Computed values

Formula  Case  Method  Remark  Result
CH3CH(CH3)CH2CH(CH3)CH3(ads) on Ru(10-15)  -  optB88-vdW//rev-vdW-DF2  the same calculation in rev-vdW-DF2 missed its lab check  adsorption energy ΔE_ads (exothermic negative) -1.12 eV; ΔEf [CH4(g)/H2(g) reference] 2.63 eV
NH3 on Ta-ended bare θ-TaN(0001)  coverage 1.12 × 10¹⁴ cm⁻², molecular state  rev-vdW-DF2  the same calculation in r2SCAN+rVV10 missed its lab check; the surface is metastable, as it has a lower form  adsorbate binding energy Eb (more negative = stronger binding) -1.23 eV
NO(ads) on Rh(111)  -  r²SCAN+rVV10//rev-vdW-DF2  the same calculation in rev-vdW-DF2 missed its lab check; the slab's lower magnetic state isn't used  adsorption energy ΔE_ads (exothermic negative) -2.76 eV; formation energy relative to NH3(g), H2O(g) and H2(g) 1.70 eV
H2O on trimethylsilylated α-cristobalite SiO2(101) (2.4 OSiMe3 and 2.4 OH per nm²)  coverage 0.61 × 10¹⁴ cm⁻², molecular state  RPA+rSE@PBEsol//r²SCAN+rVV10  not checked against measurements; one of several forms of this termination  adsorbate binding energy Eb (more negative = stronger binding) -0.76 eV
AlMeCl2 adsorbed on β-Si3N4(0001) with 6.0 NH2 and 6.0 NH per nm²  coverage 0.67 per nm², intact  RPBE-D3//r²SCAN+rVV10  not checked against measurements; counts from the monomer, though the vapour can be largely dimers  adsorbate binding energy Eb (more negative = stronger binding) -1.93 eV
tBuNH2 adsorbed on TiN(111), with a full layer of NH in the places of the next N  coverage 1.08 × 10¹⁴ cm⁻², molecular state  rev-vdW-DF2  not checked against measurements; an idealized termination  adsorbate binding energy Eb (more negative = stronger binding) -0.40 eV
Hf(OiPr)4 adsorbed on hydroxylated monoclinic HfO2(-111), with 2.3 terminal OH and 2.3 bridging OH per nm²  coverage 0.57 × 10¹⁴ cm⁻², molecular state  HSE06-D3//r²SCAN+rVV10  not checked against measurements; counts from the monomer, though the vapour can be largely dimers  adsorbate binding energy Eb (more negative = stronger binding) -4.29 eV
ZrCl4 on Si(100)-(2×1) with each dimer atom capped by a single H  coverage 0.85 × 10¹⁴ cm⁻², molecular state  RPA@PBEsol//r²SCAN+rVV10  not checked against measurements  adsorbate binding energy Eb (more negative = stronger binding) -0.41 eV
CH3 adsorbed on Ir(111) precovered with 1.9 (MeCp) per nm²  1.61 nm² cell  optB88-vdW//rev-vdW-DF2  the same calculation in rev-vdW-DF2 missed its lab check on clean surfaces  adsorption energy ΔE_ads (exothermic negative) -2.24 eV
tricarbonyl(1,3-cyclohexadiene)ruthenium adsorbed on amorphous Al2O3 with 7.2 OH per nm²  coverage 0.90 × 10¹⁴ cm⁻², molecular state  HSE06-D3//r²SCAN+rVV10  not checked against measurements; one small patch, and a learned potential made the glass; the surface is metastable, as it has a lower form  adsorbate binding energy Eb (more negative = stronger binding) -0.99 eV
SiH3N(C(CH3)(NCH3))(CH3) on the NiSi(111) surface terminated by both Ni and Si  -  r²SCAN+rVV10//rev-vdW-DF2  the same calculation in rev-vdW-DF2 missed its lab check; some starts fell apart, so it may be short-lived  adsorption energy ΔE_ads (exothermic negative) -2.73 eV; formation energy (gas-phase reference states: CH4, NH3, SiH4, H2) 2.14 eV
AlMe2Cl adsorbed on hydroxylated bixbyite In2O3(111), with 3.4 bridging OH per nm²  coverage 0.56 per nm², intact  RPA+rSE@PBEsol//r²SCAN+rVV10  not checked against measurements; counts from the monomer, though the vapour can be largely dimers; at best metastable, as a reacted form is lower in r2SCAN+rVV10  adsorbate binding energy Eb (more negative = stronger binding) -2.54 eV
ZrCl4 adsorbed on chlorinated rutile TiO2(110), with 2.6 terminal Cl and 2.6 bridging Cl per nm²  coverage 0.87 per nm², intact  r²SCAN+rVV10  not checked against measurements; depends on the slab's thickness  adsorbate binding energy Eb (more negative = stronger binding) -1.10 eV
HBr adsorbed on fluorinated monoclinic ZrO2(-111), with 18.0 F per nm²  coverage 0.75 per nm², intact  rev-vdW-DF2//r²SCAN+rVV10  not checked against measurements; the surface is metastable, as it has a lower form  adsorbate binding energy Eb (more negative = stronger binding) -0.27 eV
SiMe3(NHSiMe3) adsorbed on fluorinated wurtzite ZnO(10-10), with 11.9 F per nm²  coverage 0.50 × 10¹⁴ cm⁻², molecular state  ωB97M-V//r²SCAN+rVV10  not checked against measurements; the surface is metastable, as it has a lower form; a bond of the surface opens  adsorbate binding energy Eb (more negative = stronger binding) -1.61 eV
N2 adsorbate on TaSi2(10-12), Si-terminated  -  rev-vdW-DF2  this method missed its lab check  adsorption energy ΔE_ads (exothermic negative) -0.40 eV; ΔEf [NH3(g)/H2(g) reference] 1.29 eV
HF adsorbed on Si-terminated Mo5Si3(110)  -  optB88-vdW//rev-vdW-DF2  the same calculation in rev-vdW-DF2 missed its lab check  adsorption energy ΔE_ads (exothermic negative) -0.23 eV
CH3Cl adsorbate on RuAl(100), Al-terminated  -  optB88-vdW//rev-vdW-DF2  the same calculation in rev-vdW-DF2 missed its lab check  adsorption energy ΔE_ads (exothermic negative) -0.40 eV; formation energy relative to CH4(g), HCl(g) and H2(g) 0.42 eV
octafluorocyclobutane adsorbed on bare rutile SnO2(110)  coverage 0.78 × 10¹⁴ cm⁻², molecular state  r²SCAN+rVV10  not checked against measurements; depends on the slab's thickness  adsorbate binding energy Eb (more negative = stronger binding) -0.70 eV
benzotriazole adsorbed on bare Ge(100), with buckled dimers (p(2×2))  coverage 0.78 per nm², intact  RPBE-D3//r²SCAN+rVV10  the same calculation in r2SCAN+rVV10 missed its lab check  adsorbate binding energy Eb (more negative = stronger binding) -0.99 eV
CoCp(CO)2 adsorbed on Si0.5Ge0.5(100)-(2×1), with one H on each dimer atom  coverage 0.82 per nm², intact  RPBE-D3//r²SCAN+rVV10  not checked against measurements; one random arrangement of the alloy  adsorbate binding energy Eb (more negative = stronger binding) -0.39 eV
SiH4(ads) on Co(0001)  -  optB88-vdW//rev-vdW-DF2  the same calculation in rev-vdW-DF2 missed its lab check; some starts fell apart, so it may be short-lived  adsorption energy ΔE_ads (exothermic negative) -1.65 eV
MoCp(CO)2(NO) adsorbed on Mo(110) precovered with 9.1 NH per nm²  simulation cell of 1.75 nm² in the surface plane  optB88-vdW//rev-vdW-DF2  the same calculation in rev-vdW-DF2 missed its lab check on clean surfaces  adsorption energy ΔE_ads (exothermic negative) -5.00 eV
aniline adsorbed on a free monolayer of h-BN  coverage 0.74 × 10¹⁴ cm⁻², molecular state  HSE06-D3//r²SCAN+rVV10  not checked against measurements  adsorbate binding energy Eb (more negative = stronger binding) -0.59 eV
Al(CH3)3 adsorbed on Al/Rh-terminated RhAl(110)  -  optB88-vdW//rev-vdW-DF2  the same calculation in rev-vdW-DF2 missed its lab check  adsorption energy ΔE_ads (exothermic negative) -1.43 eV; formation energy relative to Al(s), CH4(g) and H2(g) 0.40 eV
SiI3OC(CH3)(CHC(CH3)(O)) adsorbed on Ru/Si-terminated CsCl-type RuSi(110)  -  optB88-vdW//rev-vdW-DF2  the same calculation in rev-vdW-DF2 missed its lab check; a lower, chelated state may have been missed  adsorption energy ΔE_ads (exothermic negative) -1.74 eV; formation energy against CH4(g), H2O(g), SiH4(g), HI(g) and H2(g) 0.95 eV
SiBr2Cl2 adsorbed on the Si-terminated C54 TiSi2(111) surface  -  r²SCAN+rVV10//rev-vdW-DF2  the same calculation in rev-vdW-DF2 missed its lab check  adsorption energy ΔE_ads (exothermic negative) -0.45 eV; formation energy (gas-phase reference states: HCl, SiH4, HBr, H2) -3.67 eV
atomic H adsorbed on bare Ni(100)  coverage 1.04 per nm²  vdW-DF2  the same calculation in r2SCAN+rVV10 missed its lab check  adsorbate binding energy Eb (more negative = stronger binding) -2.55 eV; ΔE_ads relative to ½ H2(g) -0.10 eV
(3-dimethylaminopropyl)dimethylindium adsorbed on bare amorphous InGaZnO4  coverage 0.86 per nm², intact  rev-vdW-DF2//r²SCAN+rVV10  not checked against measurements; partly dissociated, with a bond stretched by over 18%; one small patch, and a learned potential made the glass; at best metastable, as a reacted form is lower in r2SCAN+rVV10  adsorbate binding energy Eb (more negative = stronger binding) -1.72 eV
H2 adsorbate on the NiAl(110) slab with mixed Al–Ni termination and a pre-existing Cl adlayer of 7.5 atoms/nm²  simulation cell of 0.94 nm² in the surface plane  rev-vdW-DF2  this method missed its lab check on clean surfaces  adsorption energy ΔE_ads (exothermic negative) -0.20 eV
HBr/AlN(10-10) adsorption system with a bare substrate  coverage 1.08 × 10¹⁴ cm⁻², molecular state  r²SCAN+rVV10  not checked against measurements; at best metastable, as a reacted form is lower in r2SCAN+rVV10  adsorbate binding energy Eb (more negative = stronger binding) -0.76 eV
WCl5 on 4H-SiC(0001) terminated by one OH group per surface Si atom  coverage 1.02 × 10¹⁴ cm⁻², molecular state  HSE06-D3//r²SCAN+rVV10  not checked against measurements; an idealized termination  adsorbate binding energy Eb (more negative = stronger binding) -0.58 eV